We ran r2SCAN+rVV10 on Tb-doped antipolar orthorhombic Pbca Hf0.5Zr0.5O2 with 6.25% Tb on the cation sites and 1.56% charge-compensating O vacancies on the O sites (unstressed, disorder represented by a single Hf15Zr15Tb2O63 quasirandom cell) (remark: not checked against measurements; 4f levels left out) and found that its calculated band-gap energy (counting any defect levels) is 3.92 eV.
We ran DD-PBE0 on r2SCAN+rVV10 geometries on Ruddlesden-Popper Sr5Ti4O13 with 2 La for Sr and 2 Al for Ti in 2 formula units (lowest arrangement found, stress-free, space group P-1) (remark: not checked against measurements; its symmetry isn't settled) and found that its calculated band-gap energy is 3.60 eV.